DFT results

With r2SCAN molecular dynamics, we obtain for one impact of a neutral 5 eV Cl atom on Si(100)-(2×1) with F-saturated dimers (1 F on each dimer Si) (incident along the normal, on a line that passes 1.31 Å from Si 2.5 Å below the top and 0.63 Å from Si 3.9 Å below the top, slab at 0 K) (remark: not checked against measurements; one trajectory, not a mean) a relaxed depth of the Cl that stays (below the host's highest atom, negative above it) of -1.7 Å, a number of the slab's bonds left broken (between the atoms that remain, after relaxing) of 1 and a number of new bonds in the slab (between the atoms that remain, after relaxing) of 1. Calculations on an O atom (of a hydroxyl; neighbours Ga at 1.84 Å (which has 4 O), Zn at 2.00 Å (4 O); H at 0.982 Å; 0.98 Å from the defect) at interstitial H (charge +1; as a hydroxyl; nearest metals Ga at 2.3 Å, Zn at 2.6 Å, Zn at 2.8 Å, Ga at 3.3 Å and In at 3.5 Å) in a-InGaZnO4 (low density, 5.24 g/cc) with LAK with a full core hole on r2SCAN geometries (remark: such values missed their lab check; a learned potential made the glass) yield a shift of the onset of the O K-edge absorption (relative to the same atom without the defect) of 2.00 eV and a shift of the centroid of the O K-edge absorption (relative to the same atom without the defect) of 0.94 eV. Calculations on the reaction (Cp)* → CHCHCHCHCH* on Si-terminated CoSi2(111) with r2SCAN+rVV10//rev-vdW-DF2 (remark: the same calculation in rev-vdW-DF2 missed its lab check) yield an activation barrier from the adsorbed reactant of 0.93 eV. Calculations on tricarbonyl(trimethylenemethane)ruthenium adsorbed on a full inhibitor layer of 1,2,4-triazole (bound by triazole → C2H3N3*; 3.8 per nm²) on Ru(0001) (clean surface) (1.57 nm² periodic slab model) with r2SCAN+rVV10 (remark: the adsorbed precursor has a lower state, perhaps behind a barrier) yield a shortest distance from the molecule's H to an inhibitor's N of 2.31 Å, a height of the precursor's Ru above the undisturbed layer's top heavy atom of 3.3 Å and a net Bader charge of the adsorbed molecule of -0.04 e. With PBEsol ΔSCF on r2SCAN+rVV10 geometries, we obtain for a surface O atom (bonded to Si, and to Si of the adsorbate; 0.4 Å below the adsorbate-free surface's top heavy atom) beside the adsorbed product of the step O-Si(nPr)Cl2* + H2O → O-Si(nPr)Cl(OH)* + HCl (earlier: Si(nPr)Cl3 binds at O-H and loses Cl as HCl) on OH-terminated amorphous SiO2 (4.1 OH nm⁻²) (areal coverage of 0.69 per square nanometer) (remark: its lab check passed, but had no case like this; one small patch, and a learned potential made the glass; the surface is metastable, as it has a lower form; the product may have lower forms) a core-level O 1s binding energy (from the vacuum level of the adsorbate-free surface, calibrated to one measured line) of 538.05 eV and a core-level O 1s binding-energy shift (relative to the substrate's own line) of -0.11 eV. With ωB97X-D3(BJ), we obtain for gaseous Se(NH2)(OiPr)⁺ (doublet, cation of: amido(isopropoxo)selenium) (remark: the ion is at best metastable) a Hirshfeld charge on the Se atom of 0.60 e, a Hirshfeld charge on the amido ligand of 0.22 e, a Hirshfeld charge on the isopropoxo ligand of 0.18 e, a Hirshfeld spin population on the Se atom of 0.59, a Hirshfeld spin population on the amido ligand of 0.26 and a Hirshfeld spin population on the isopropoxo ligand of 0.15. Calculations on a neutral Si atom interacting with a neutral Sr atom in vacuum (lowest-energy state found, classical scattering from the repulsive branch, Si incident on Sr at rest, as a function of laboratory energy) with scalar-relativistic r2SCAN (remark: not checked against measurements) yield a nuclear stopping cross section (at 132 eV) of 193 eV Å², a nuclear stopping cross section (at 396 eV) of 328 eV Å², a nuclear stopping cross section (at 1321 eV) of 518 eV Å² and a nuclear stopping cross section (at 3962 eV) of 725 eV Å². With r2SCAN+rVV10, we obtain for a C atom (in C2H4O; bonded to H, O and C, and to N of the surface) of reacted MeCHO (turned into C2H6NO (with NH2 from the slab, on Si)) on β-Si3N4(0001) with 6.0 NH2 and 6.0 NH per nm² (coverage 0.67 per nm²) (remark: other products may be lower) a bond length C-H of 1.09 Å, a bond length C-O of 1.44 Å, a bond length C-C of 1.52 Å, a bond length C-N (to the surface) of 1.44 Å and a height above the adsorbate-free surface's top heavy atom of 0.9 Å. With HSE06 (partly with r2SCAN force constants) + T-matrix and Boltzmann transport, we obtain for the point defect Ir_{Ga} in GaN (charge state +2, free-carrier scattering neglected, defect concentration 1 × 10²⁰ cm⁻³, directionally averaged) (remark: the same calculation in r2SCAN missed its lab check on dopants that give free carriers; the defect's scattering is probably a little low; from a small supercell, whose images affect the defect strongly) a lattice thermal conductivity at 300 K (free paths limited by boundaries to 20 nm) of 15.3 W/(m K), a lattice thermal conductivity at 300 K (free paths limited by boundaries to 100 nm) of 29.6 W/(m K) and a lattice thermal conductivity at 300 K (free paths limited by boundaries to 1000 nm) of 47.8 W/(m K). Calculations on an O₂Si-back-bonded Si dangling bond near the SiO2/Si(110) interface (1.4 Å into the amorphous SiO2 from interface 1, total charge 0, reaction: Si• + NH3 → Si-NH2 + H) with RPBE (remark: one path at one site in one model; the released atom ends up bonded, not free; an end point may not be fully relaxed; not checked against measurements) yield an energy of the initial state relative to the neutral dangling bond alone and NH3 in the gas of 1.03 eV. Calculations on an O atom (bonded to 2 In, 1 Ga and 1 Zn; 2.99 Å from the defect) at an O vacancy holding one H (charge -1; as H on metal; the missing O was bonded to 1 In, 1 Ga and 2 Zn; nearest metals In at 1.7 Å, In at 2.1 Å, Zn at 2.2 Å, Ga at 2.7 Å and Zn at 3.2 Å) in non-crystalline In–Ga–Zn oxide with [In]:[Ga]:[Zn] = 1:1:2 with LAK on r2SCAN geometries (remark: such values missed their lab check; a learned potential made the glass; metals trap two of the electrons, and in HSE06 such forms are almost never as stable as charge +1; includes a lasting rearrangement of the glass) yield a quadrupole coupling C_Q of ¹⁷O of -2.61 MHz. Calculations on gaseous LaCp (name: (cyclopentadienyl)lanthanum) with CCSD(T)//ωB97X-D3(BJ) (remark: not checked against measurements; a ground state's spin is unsure; spin-contaminated) yield a vertical electron affinity of 0.73 eV and an adiabatic electron affinity of 0.77 eV. Calculations on CH3CHCH2 adsorbed on Si-terminated hexagonal MoSi2(10-11) with rev-vdW-DF2 yield a shortest bond from adsorbate C to surface Si of 1.91 Å, a C-H bond length within the adsorbate of 1.10 Å and a longest C-C bond length within the adsorbate of 1.54 Å. With DFT-r2SCAN, we obtain for an O atom (bonded to 2 In, 1 Ga and 1 Zn; 2.82 Å from the defect) at an O vacancy holding one H (charge +1; as H on metal; the missing O was bonded to 1 In, 1 Ga and 2 Zn; nearest metals Zn at 2.0 Å, Zn at 2.0 Å, In at 2.5 Å, Ga at 2.9 Å and Ga at 3.2 Å) in non-crystalline In–Ga–Zn oxide with [In]:[Ga]:[Zn] = 3:1:2 (remark: such values missed their lab check; a learned potential made the glass; the sign means little, as η is near 1) a quadrupole coupling C_Q of ¹⁷O of 3.41 MHz and a field-gradient asymmetry η of 0.96. Calculations on an unsupported (100) nanosheet comprising 8 cationic layers of t-HfO2 (P42/nmc) (top and bottom surfaces each with 1 additional O bonded as peroxide per 37 Å² in-plane cell, indices in the 3.6 × 3.6 × 5.2 Å basis) with HSE06 on r2SCAN+rVV10 geometries (remark: not checked against measurements; it may have no barrier to the lower form; only metastable; the k-mesh can miss a band edge) yield an ionisation energy (mean of both faces) of 7.21 eV, an electron affinity (mean of both faces) of 1.96 eV and a calculated band gap (counting any surface states) of 5.2 eV. Calculations on the reaction InMe3 → InMe2* + Me* (InMe3 = trimethylindium) at a full inhibitor layer of (dimethylamino)trimethylsilane (bound by SiMe3(NMe2) → SiC5H14N* + ½ H2; 2.0 per nm²), less one molecule per cell, on Mo(110) (clean surface) (cell footprint 1.54 nm², gas pressure set to 10 Pa) with transition-state theory on r2SCAN+rVV10 (remark: not checked against measurements; an upper limit; with estimated vibrations) yield a log10 of the reaction probability per collision (250 °C) of 0.0.